Calculated properties

elemental tantalum (#136), He–vacancy complex, most stable of the nonequivalent Ta vacancy sites | RPBE on rescaled r²SCAN geometries (remark: not checked against measurements) | log10 of the vacancies per host atom needed to trap half of the He (100 °C) -21.3 | log10 of the vacancies per host atom needed to trap half of the He (400 °C) -12.0 | log10 of the vacancies per host atom needed to trap half of the He (800 °C) -7.6
W (Pm-3n), He trapped at a vacancy, the lowest of the inequivalent W sites | DFT-r2SCAN (remark: not checked against measurements) | log10 of the vacancies per host atom needed to trap half of the He (100 °C) -52.8 | log10 of the vacancies per host atom needed to trap half of the He (400 °C) -28.8 | log10 of the vacancies per host atom needed to trap half of the He (800 °C) -17.7